Computed values

- (110) MgZr surface in #129, 10.8 Å thin film: r2SCAN meta-GGA mean nearest-neighbour (NN) spacing 3.058 Å, distance between the top and bottom atomic planes of the slab 8.714 Å, shortest interatomic distance d<sub>min</sub> 3.015 Å
- (110) Pb<sub>2</sub>Sn<sub>2</sub>SSe<sub>3</sub> surface in #99, 11.9 Å thin film: DFT (PBEsol) mean nearest-neighbour (NN) spacing 2.756 Å, distance between the top and bottom atomic planes of the slab 8.948 Å, shortest interatomic distance d<sub>min</sub> 2.704 Å